First-principles data

1. Hf₂VSe₃Te₃ (P3m1), lattice fixed to that of Hf₂TaSe₃Te₃: r²SCAN+rVV10 total magnetic moment per atom 0.14 μB per atom